According to RPBE, self-diffusion along the symmetric tilt grain boundary of hcp Ru (boundary plane (101̄1), tilt axis [12̄10]) (remark: the same calculation in r2SCAN missed its lab check; may depend on the cell's width) has a ruthenium self-interstitial migration barrier, [101̄2̄] direction of 0.97 eV.